formula & system & theory & remark & result \\
\hline
bare θ-TaN(0001), ending in Ta & ordered monolayer of the amine C6H7N (R-NH2 → RNH2*, R = phenyl), 3.36 molecules per nm², 1 per cell & BEEF-vdW on rev-vdW-DF2 geometries & not checked against measurements; the uncoated surface has a lower, rebuilt form; a ring has leant over, and binds through its carbons & average reaction energy per adsorbate (uncoated surface and gas as reference, negative = favourable) -1.90 eV \\
excess Ni atom in non-crystalline Y$_{2}$O$_{3}$ & charge +1, mean over cells & r²SCAN & not checked against measurements; a learned potential made the glass; a lower path may be missing & E$_{m}$ (10 Å, from lowest-energy site) 2.51 eV \\